Compound & System & Theory & Remark & Result \\
\hline
Au at the Cu Σ3 (111)[1-10] symmetric tilt GB (fcc) & areal solute density 1/0.66 nm⁻² & r2SCAN & only its sign was checked against measurements & Rice-Wang embrittlement energy per solute atom, signed negative for embrittlers and positive for cohesion enhancers, solute at its lowest-energy site on either fracture surface -0.63 eV; change in ideal work of separation per area, solute in its most stable free-surface site on either side -0.15 J/m^2 \\
Cu at the coincidence interface of Rh(111) with N-terminated WC-type TaN(0001) & one solute atom per 1.00 nm², matched at 16:13 surface cells, rotated by 13.9°, TaN strained by 1.5% and 1.5% & PBEsol & the same calculation in r2SCAN missed its lab check; an idealized interface, with no sites tried inside the TaN; the fracture surfaces are metastable & ΔW$_{sep}$ per solute atom (Rice-Wang), solute on the TaN fracture surface, negative for embrittlement 0.65 eV \\
Pt at the Σ5 (310)[001] symmetric tilt grain boundary in fcc Rh & one solute atom per 0.91 nm² & PBEsol & only its sign in r2SCAN was checked against measurements & Rice-Wang embrittlement energy per solute atom, signed negative for embrittlers and positive for cohesion enhancers, solute at its lowest-energy site on either fracture surface -0.17 eV \\
Sn in place of Cu at the Σ = 5 (310) symmetric tilt grain boundary (tilt axis [001]) in θ-CuAl$_{2}$ & areal solute density 1/0.91 nm⁻² & PBEsol & not checked against measurements & Rice-Wang embrittlement energy per solute atom, signed negative for embrittlers and positive for cohesion enhancers, solute at its lowest-energy site on either fracture surface -2.13 eV \\
As at the coincidence interface of Cu(111) with N-terminated TiN(111) & one solute atom per 0.66 nm², matched at 4:3 surface cells, rotated by 30°, TiN strained by -2.4% and -2.4% & RPBE & the same calculation in r2SCAN missed its lab check; an idealized interface, with no sites tried inside the TiN & ΔW$_{sep}$ per solute atom (Rice-Wang), solute on the TiN fracture surface, negative for embrittlement -1.11 eV \\
Sn at the coincidence interface of Rh(111) with N-terminated TiN(111) & one solute atom per 1.00 nm², matched at 16:13 surface cells, rotated by 13.9°, TiN strained by -0.4% and -0.4% & PBEsol & the same calculation in r2SCAN missed its lab check; an idealized interface, with no sites tried inside the TiN & ΔW$_{sep}$ per solute atom (Rice-Wang), solute on the TiN fracture surface, negative for embrittlement -1.23 eV \\
Mg at the coincidence interface of Mo(110) with N-terminated wurtzite AlN(000-1) & one solute atom per 0.84 nm², matched at 6:5 surface cells, rotated by 19.5°, AlN strained by 1.4% and -0.6% & RPBE & the same calculation in r2SCAN missed its lab check; an idealized interface, with no sites tried inside the AlN & free-surface minus interface segregation energy per solute atom (Rice-Wang, negative = embrittling), with the solute on the Mo fracture surface -0.12 eV \\
Cr at the Mo(110)/TiN(111) coincidence interface with Ti-terminated TiN & solute coverage 1 atom per 0.98 nm², 14:13 coincidence cell, 0.8° rotation, TiN strained 0.2% and -2.7% & r2SCAN & this method missed its lab check; an idealized interface, with no sites tried inside the TiN & ΔW$_{sep}$ per solute atom (Rice-Wang), solute on the TiN fracture surface, negative for embrittlement 0.06 eV; segregation-induced change in W$_{sep}$ per unit area (solute staying on the TiN fracture surface) 0.01 J/m^2 \\
Zn substituting for Rh at the Σ3 (112)[1-10] symmetric tilt grain boundary in CsCl-type RhAl & one solute atom per 0.87 nm² & r2SCAN & not checked against measurements & Rice-Wang embrittlement energy per solute atom, signed negative for embrittlers and positive for cohesion enhancers, solute at its lowest-energy site on either fracture surface -1.23 eV; change in ideal work of separation per area, solute in its most stable free-surface site on either side -0.23 J/m^2; surface segregation energy from a substitutional site in bulk RhAl, solute at its most stable site on either fracture surface (negative if bound) -2.32 eV \\
P-for-Si substitutional defect at the coincidence heterointerface between C54 TiSi$_{2}$(001) and two stacked graphene sheets & one solute atom per 0.59 nm² of interface, 1:4 surface-cell coincidence, in-plane rotation of 0.1°, in-plane strains of -2.8% and -3.4% in the graphene, a the shortest and c the longest lattice vector & RPBE+D4 & the same calculation in r2SCAN missed its lab check; an idealized interface, with no sites tried inside the graphene; the fracture surfaces are metastable & ΔW$_{sep}$ per solute atom (Rice-Wang), solute on the TiSi$_{2}$ fracture surface, negative for embrittlement 0.07 eV \\
Bi at the Σ9 (221)[1-10] symmetric tilt grain boundary in bcc Mo & one solute atom per 0.89 nm² & PBEsol & only its sign in r2SCAN was checked against measurements & Rice-Wang embrittlement energy per solute atom, signed negative for embrittlers and positive for cohesion enhancers, solute at its lowest-energy site on either fracture surface -2.86 eV \\
Cu occupying a Ni site at the coincidence-site-lattice Σ5 (210)[001] symmetric tilt boundary in fluorite NiSi$_{2}$ & areal solute density 1/1.30 nm⁻² & RPBE & not checked against measurements; the fracture surfaces are metastable; the cut leaves faces that lie above the crystal's plain ones & Rice-Wang embrittlement energy per solute atom, signed negative for embrittlers and positive for cohesion enhancers, solute at its lowest-energy site on either fracture surface -0.53 eV \\
tantalum at the coincidence-lattice interface between Rh(111) and the N-terminated (000-1) face of wurtzite-structure AlN & solute coverage 1 atom per 0.75 nm², 4:3 coincidence cell, 30° rotation, AlN strained -0.1% and -0.1% & PBEsol & the same calculation in r2SCAN missed its lab check; an idealized interface, with no sites tried inside the AlN & free-surface minus interface segregation energy per solute atom (Rice-Wang, negative = embrittling), with the solute on the Rh fracture surface 0.48 eV \\
Ti on the Al site at the CSL interface between Al-terminated θ-CuAl$_{2}$(001) and TiN(001) & solute coverage 1 atom per 0.72 nm², 1:4 coincidence cell, 0° rotation, TiN strained 0.3% and 0.3% & RPBE & the same calculation in r2SCAN missed its lab check; an idealized interface, with no sites tried inside the TiN & ΔW$_{sep}$ per solute atom (Rice-Wang), solute on the CuAl$_{2}$ fracture surface, negative for embrittlement 0.30 eV \\
Ru substituting for Ni at the coincidence interface of NiAl(110) with bcc Ta(110) & one solute atom per 0.70 nm², matched at 2:3 surface cells, rotated by 0°, Ta strained by 0.1% and 0.1% & PBEsol & the same calculation in r2SCAN missed its lab check; an idealized interface, with no sites tried inside the Ta; the conductor would break within itself first & free-surface minus interface segregation energy per solute atom (Rice-Wang, negative = embrittling), with the solute on the Ta fracture surface 1.35 eV \\
As substituting for Si at the coincidence interface of tetragonal MoSi2(110) with two sheets of graphene & one solute atom per 0.71 nm², matched at 4:13 surface cells, rotated by 13.9°, graphene strained by 2.1% and 1.8% & rev-vdW-DF2 & the same calculation in r2SCAN missed its lab check; an idealized interface, with no sites tried inside the graphene & ΔW$_{sep}$ per solute atom (Rice-Wang), solute on the MoSi$_{2}$ fracture surface, negative for embrittlement -0.01 eV \\